Q: What does HSE03 give for the (010) surface plane of monoclinic SnGe₂SeTe₂ (Cm) (film thickness 6.3 Å) (remark: doubtful: the k-mesh, or the interpolation on it, may be too coarse)?
A: The computed band gap is 0.49 eV.

Q: What does r2SCAN give for the (111) surface of Mn3Pt (Pm-3m) (8.3 Å film) (remark: doubtful)?
A: The vacuum work function is 4.73 eV.

Task: estimate the optB88-vdW result for Pd substituting for Rh (next to 8 Rh and 4 Ru) in Ru4Rh5 (I4/mmm) (1 in 15) (remark: doubtful: it includes the strain energy of another functional's geometry).
Answer: substitution energy 0.20 eV

Q: What does r2SCAN-L give for W-site Nb (Nb(W)) (next to 8 V and 6 W) in tetragonal W₃V₂Ta (P4/mmm) (on 1 of 12 sublattice sites) (remark: doubtful: it includes the strain energy of another functional's geometry)?
A: The substitution energy is 0.23 eV.